Simulation summary

tetragonal CuSnBi [I4mm] | LDA | average DOS within approximately ±0.2 eV of the Fermi level 0.442 states/eV per atom
hexagonal Sc<sub>2</sub>Co<sub>3</sub>Al [P6<sub>3</sub>/mmc] | PET-OMat-S (machine-learned potential) | min. optical phonon freq. at Γ (imag. as negative) 97.70 cm⁻¹
trigonal Mo<sub>3</sub>Se<sub>4</sub>Te<sub>2</sub> [P3m1] | TM (remark: doubtful: it includes the strain energy of another functional's geometry) | formation enthalpy -0.6 eV/atom
Sr2Ta3O8 [C2/m] | MACE-MPA-0 (machine-learned potential) | atomic volume 15 Å3/atom
monoclinic Hf<sub>2</sub>STe<sub>3</sub> [C2/m] | r²SCAN+D3(BJ) | atomic volume 30 Å3/atom
Co2CuSn4 [C2/m] | LDA | average DOS within approximately ±0.2 eV of the Fermi level 0.717 states/eV per atom
tetragonal Pb<sub>2</sub>TiO<sub>4</sub> [I4/mmm], at p = 6 GPa | TM | atomic volume 14 Å3/atom
triclinic Ag<sub>2</sub>HgGeSe<sub>2</sub>Te<sub>2</sub> [P1], P1-ordered, unlike-pair fraction 50% | PBEsol | atomic volume 29 Å3/atom
trigonal AgScS<sub>2</sub> [P3m1] | WC | atomic volume 20 Å3/atom
trigonal InSeI (indium selenoiodide) [P3m1], same cell size and shape as InSeBr | HSEsol | computed E<sub>g</sub> 2.0 eV
LaSi4C4 [P-6m2] | PET-OMAD-S (machine-learned potential) | atomic volume 18 Å3/atom
GaAl3BAs5 [R3m], R3m order with 21% unlike pairs | PBEsol | relative energy vs. the R3m ordering with 14% heteroatomic pairs 5.402 meV/atom